HSE run on interstitial O near the interface of SiO₂ on the polar faces of 4H-SiC, 4.6 Å into 4H-SiC from interface 1, Si face (0001) of 4H-SiC against SiO₂, bonded to 1 C + 1 Si at charge 0 and to 3 Si at charge -2 (remark: one site in one model; shallow levels aren't counted) finished: stable charge with the Fermi level at the VBM of 4H-SiC = 0.00 e, stable charge with the Fermi level at the CBM of 4H-SiC = -2 e